Simulation summary

Compound	Space group	Case	Theory	Remark	Result	observed
SnSe (stannous selenide)	Cmcm	-1.5% strain along [100], no Poisson relaxation	DFT-r2SCAN	doubtful: the k-points may have missed a band edge, or a crossing of bands	directionally averaged hole effective mass (harmonic mean) 0.146 m₀	unstrained SnSe (orthorhombic, Pnma): hole mass = 0.15 m_e (density-of-states)
ordered Cd0.75Zn0.25Te0.5Se0.5	Cmm2	-	GLLB-SC	-	directionally averaged hole effective mass (harmonic mean) 0.228 m₀	-
ScPb2TaO6	Pmm2	-1% uniaxial strain along [100]	DFT-PBE	doubtful	directionally averaged hole effective mass (harmonic mean) 0.563 m₀	-
27R-carborundum	-	-	DFT-PBEsol	-	directionally averaged hole effective mass (harmonic mean) 0.624 m₀	SiC (6H, P63mc): hole mass = 1 m_e (single overall value)
ordered Ba0.5Sr0.5TiO3	Pm	uniaxial strain ∥ [010]: +1.5%	DFT-PBEsol	doubtful: the cells may differ in a second way, such as a distortion that only some of them made, so their differences needn't come from the stated change	directionally averaged hole effective mass (harmonic mean) 1.149 m₀; E(ε) − E(0) 2.129 meV per atom; uniaxial stress (tension positive) 3.640 GPa	-
YLaAl2O6	P-3m1	-	DFT-PBEsol	-	directionally averaged hole effective mass (harmonic mean) 1.673 m₀	-
ordered Ga0.75Al0.25P	Cm	under biaxial strain of -1% in the (010) plane	DFT-PBEsol	-	directionally averaged hole effective mass (harmonic mean) 0.251 m₀; E(ε) − E(0) 2.460 meV per atom; mean biaxial stress (tension positive) -1.859 GPa	-
Cd2SSe	Pm	-1.5% uniaxial strain along [100]	DFT (LDA)	-	directionally averaged hole effective mass (harmonic mean) 0.196 m₀	-